Pb<sub>2</sub>TiRuO<sub>6</sub> in I4/m, no. 87, -0.8% uniaxial strain along [001] / HSE06 / largest local spin magnetic moment μ<sub>spin</sub>: 1.150 Bohr magnetons
ScGa2Al2N5 in P-1 / HSE06 (remark: doubtful: it includes the strain energy of another functional's geometry) / energy difference ΔE with respect to the C2/m ordered configuration: -0.467 meV atom⁻¹
MnFe2CoGe2 in P3m1 / LAK / DOS near E<sub>F</sub> (about ±0.2 eV): 0.548 states/eV per atom / spin polarization near the Fermi level: -17.92 % / largest local spin magnetic moment μ<sub>spin</sub>: 3.122 Bohr magnetons
LiAgTa<sub>2</sub>O<sub>6</sub> in R3, no. 146, -1.5% biaxial strain in the (0001) plane / HSE06@PBE / computed energy band gap: 4.11 eV
La2MoN2O2 in P-6m2 / PBEsol / mean atomic volume: 14.8 Å^3/atom
CuAlCl<sub>4</sub> (cuprous aluminum tetrachloride) in P2/m, no. 10, +2.4% uniaxial strain along [100] / PBE+D3(BJ) (remark: doubtful) / m<sub>h</sub>* (harmonic average over directions): 4.913 m0
GeInGa<sub>3</sub>Te<sub>7</sub> in P3m1, no. 156 / r²SCAN+rVV10 / mean atomic volume: 28.0 Å^3/atom
Na<sub>2</sub>Mn<sub>3</sub>P<sub>2</sub>Cl<sub>2</sub> in C2/c, no. 15 / PET-OMat-S (machine-learned potential) (remark: without LO-TO splitting) / ω<sub>max</sub>(Γ): 409 cm-1
Se (selenium) in P3<sub>2</sub>21, no. 154, at 4.5 GPa / SevenNet-0 (machine-learned potential) / ΔH relative to C2/m: -70.26 meV atom⁻¹
ordered Mg<sub>0.375</sub>Cd<sub>0.125</sub>Zn<sub>0.5</sub>O in Pm, no. 6, +1.5% biaxial strain in the (001) plane / PBE / unit-cell parameter a: 5.860 Å / lattice parameter b: 3.384 Å / lattice constant c: 10.50 Å / crystal density: 4.586 g/cc / average nearest-neighbor distance: 2.012 Å / distance from magnesium to the closest atom in its first coordination shell: 1.945 Å
Ag<sub>2</sub>Cu<sub>2</sub>Al in Immm, no. 71 / EAM (force field) / wavenumber of the lowest-lying optical phonon at the Brillouin zone centre (negative if imaginary): 55.15 cm-1
ordered Sc<sub>0.5</sub>In<sub>0.5</sub>N in R-3m, no. 166, +0.75% biaxial strain in the (0001) plane / PBEsol / mean atomic volume: 12.0 Å^3/atom
HfMoN2 in P-3m1, +2.25% uniaxial strain along [1-100], other dimensions held / r2SCAN / average nearest-neighbor distance: 2.244 Å / distance from nitrogen to the closest atom in its first coordination shell: 2.242 Å / first-shell N bond distance (max.): 2.255 Å
Sn3N2P2 in P21/m / PBEsol / ΔE<sub>f</sub>: 0.22 eV atom⁻¹
ReMoS<sub>2</sub>Se<sub>2</sub> in P3m1, no. 156 / LDA+SOC / DOS near E<sub>F</sub> (about ±0.4 eV): 0.387 states/eV per atom
L12 YAl3 in Pm-3m / r2SCAN / ν (Hill average): 0.170 / polycrystalline longitudinal sound velocity: 6.848 km/s / aggregate shear-wave velocity V<sub>S</sub>: 4.317 km/s / θ<sub>D</sub> from elastic constants: 529.4 K
Zn5S3Se2 in R3m / PBE / mean atomic volume: 21.6 Å^3/atom
ordered Ga<sub>0.5</sub>Al<sub>0.5</sub>P in P3m1, no. 156 / PET-MAD-S 1.6 (machine-learned potential) / arithmetic mean of the Voigt and Reuss shear moduli: 48.98 GPa / aggregate Young's modulus Y (VRH): 122.2 GPa / elastic constant C<sub>11</sub>: 151.8 GPa / elastic constant C<sub>12</sub>: 52.73 GPa / elastic constant C<sub>13</sub>: 34.90 GPa / elastic constant C<sub>33</sub>: 178.7 GPa
ScB2N3 in C2/m / r²SCAN+rVV10 / crystal density: 2.793 g/cc / average nearest-neighbor distance: 1.522 Å / unit-cell parameter a: 13.86 Å / lattice parameter b: 2.659 Å / lattice constant c: 8.164 Å / β angle of the conventional unit cell: 120.9 °
Si3CSn2 in P3m1, +4.5% biaxial strain in the (0001) plane, other dimensions held / LDA / DOS near E<sub>F</sub> (about ±0.2 eV): 0.081 states/eV per atom / strain energy per atom: 45.63 meV atom⁻¹ / average in-plane stress (tensile positive): 7.511 GPa
Pb<sub>3</sub>ZrTi<sub>2</sub>O<sub>9</sub> in Cmmm, no. 65, at 8 GPa / r2SCAN / m<sub>h</sub>* (harmonic average over directions): 0.472 m0
Hf<sub>2</sub>NbVGa<sub>12</sub> in P4mm, no. 99 / PBE / mean atomic volume: 16.5 Å^3/atom
Ti in P6/mmm / PBE / average Fermi velocity: 2.212 10⁵ m/s
ordered GaTe<sub>0.6</sub>S<sub>0.4</sub> in I4/mmm, no. 139, at 4 GPa / PBEsol+D3(BJ) / DOS near E<sub>F</sub> (about ±0.2 eV): 0.329 states/eV per atom